Simulation summary

Q: What does RPBE on rescaled r2SCAN geometries give for a free-standing 0.46 nm diameter [0001] nanowire of Re in P63/mmc (5 atoms per repeat) (remark: the relaxation wasn't fully converged)?
A: The electronic density of states at the Fermi energy, N(E_F) is 1.19 states/(eV atom).